GGA-PBE run on 2H-WTe2 (P63/mmc), neutral Te vacancy, under +2.4% of biaxial strain in the (0001) plane, 24-atom cell, W-rich (remark: doubtful: it includes the strain energy of another functional's geometry) finished: E_form = 2.93 eV
r²SCAN run on HfNb2 (P-3m1), substitutional Mn on the Hf site, with 8.33% manganese finished: DOS within ~0.4 eV of EF = 1.298 states/eV per atom